{"formula": "Li9MgCo2O3", "sg": "P-3m1", "xc": "PET-OMat-S (machine-learned potential)", "remark": "doubtful", "alloy formation enthalpy from the Pm-3m parent compounds Li3MgO and Li3CoO [meV per atom]": 2.380}